pair of bare Ru(0001) and, as its reference, amorphous Ta2O5 with 4.7 OH/nm², initial uptake of bis(ethylcyclopentadienyl)ruthenium after the inhibitor 3-hexyne (100 Pa; a layer with a one-molecule gap in each cell wherever it stays), p_precursor = 10 Pa / transition-state theory on optB88-vdW//r2SCAN+rVV10 (no better than guessing on published processes) (remark: r2SCAN+rVV10 missed its lab check on sticking probabilities; first steps on ideal surfaces, not a film's selectivity; one patch of a glass that a learned potential made; the limits are for a further step that takes 1 s or no time; the slab has a lower form; this approach missed its lab check on selectivity; uptake on Ru(0001) is rough) / log10 uptake-rate ratio, Ru(0001) over Ta2O5, at 150 °C (lower bound) -5.5 / log10 uptake-rate ratio, Ru(0001) over Ta2O5, at 250 °C (lower bound) -5.5 / upper bound for the uptake rate on Ru(0001) relative to that on Ta2O5, as log10, at 150 °C 1.4 / upper bound for the uptake rate on Ru(0001) relative to that on Ta2O5, as log10, at 250 °C 0.3